First-principles data

## BiSe2 (bismuth diselenide) (C2/m, no. 12), temperature: 300
HSE06+D3 results
c-axis lattice thermal conductivity at room temperature from the Boltzmann transport equation with HSE06: 0.83 W m⁻¹ K⁻¹

## Fe3B2 (P4/mbm, no. 127)
r2SCAN results
compression modulus: 235 GPa

## PrLuO3 (Pnma, no. 62)
r2SCAN+rVV10 results
ρ: 8.46 g/cc
energy relative to the most stable decomposition products: -15 meV atom⁻¹

## Sc5CS4 (I4/m), (310) surface
r2SCAN results
γ_surf: 0.8 J/m^2

## RbY(SeO3)2 (Pnma, no. 62)
r2SCAN results
magnetization M: 0.0 μB per atom

## BaY2CoO5 (Pnma, no. 62)
r2SCAN+U results
maximum local magnetic moment: 2.50 μ_B
μ_0M_s: 0.00 T
energy gain of the FM state over the most stable alternative spin configuration: -1 meV per magnetic atom

## Sc5AsTe5 (C2/m, no. 12)
r2SCAN+rVV10 results
E_form: -1.4 eV/atom

## Tb5AsSe5 (C2/m, no. 12)
r2SCAN results
ρ: 7.29 g/cc
energy relative to the most stable decomposition products: -10 meV atom⁻¹
density of states at the Fermi energy: 0.27 per eV per atom

## AgZn2BO4 (Pmn2_1, no. 31)
r2SCAN results
shear modulus of elasticity: 53 GPa
Young's modulus: 142 GPa

## CrB-type HfAl
r2SCAN results
shear modulus of elasticity: 82 GPa
Young's modulus: 201 GPa

## NbV2C (Cmcm)
r2SCAN results
shear modulus of elasticity: 154 GPa
Young's modulus: 384 GPa

## MgZn2S3 (Cmc2_1, no. 36)
r2SCAN with independent particles and HSE06's gap, at 589 nm results
birefringence Δn at 589 nm for a photon energy below the direct gap: 0.019
refractive index n at 589 nm (below the direct band gap): 2.24